First-principles data

titanium(III) nitride (TiN) in Fm$\bar{3}$m, stretched along [111] with all other stress components relaxed to a constant 2 GPa hydrostatic tension, stress and strain in excess of their hydrostatic values / DFT (r2SCAN) (remark: past the first instability in r2SCAN) / transverse strain (perpendicular to the load and to [1-10], at 45% tensile strain) -3.7 % / transverse strain (perpendicular to the load and to [1-10], at 47.5% tensile strain) -4.0 %